## TaMo2SiC4 (P3m1)
r2SCAN results
density of states N(E) averaged over approximately EF ± 0.2 eV: 0.120 states/eV per atom

## Ti3AuN (Pm-3m), +2% biaxial strain in the (001) plane
HSE06 results
average volume per atom: 14 A^3/atom